Calculated properties

LiSbO₃ (Pnna) by r2SCAN → directionally averaged lattice thermal conductivity κ_l at 300 K for a monoisotopic composition (Peierls–Boltzmann equation, r2SCAN) 5.16 W/(m·K), four-phonon scattering fraction for heat-carrying modes at 300 K from the Boltzmann transport equation with r2SCAN 14 %
RaUV₂N₆ (P4/mmm), temperature: 300 by r2SCAN → directionally averaged lattice thermal conductivity κ_l at 300 K for a monoisotopic composition (Peierls–Boltzmann equation, r2SCAN) 5.34 W/(m·K), mode-averaged phonon linewidth normalized by frequency at 300 K with the r2SCAN meta-GGA 3.0 %, r2SCAN BTE coherent share of κ_lat at 300 K 6 %, four-phonon scattering fraction for heat-carrying modes at 300 K from the Boltzmann transport equation with r2SCAN 9 %, phonon mean-free-path at a normalised accumulated thermal conductivity of 0.5 at 300 K (Peierls–Boltzmann equation, r²SCAN) 13.2 nm
PtSe (P4₂/mmc) by r2SCAN → directionally averaged lattice thermal conductivity κ_l at 300 K for a monoisotopic composition (Peierls–Boltzmann equation, r2SCAN) 39.28 W/(m·K), four-phonon scattering fraction for heat-carrying modes at 300 K from the Boltzmann transport equation with r2SCAN 9 %, increase in κ_L from natural abundance to isotopically pure at 300 K in r2SCAN 2.6 %
LuOCl (R3̄m), temperature: 300 by r²SCAN+rVV10 → directionally averaged lattice thermal conductivity κ_l at 300 K for a monoisotopic composition (Peierls–Boltzmann equation, r2SCAN) 12.60 W/(m·K), four-phonon scattering fraction for heat-carrying modes at 300 K from the Boltzmann transport equation with r2SCAN 4 %, phonon mean-free-path at a normalised accumulated thermal conductivity of 0.5 at 300 K (Peierls–Boltzmann equation, r²SCAN) 42.1 nm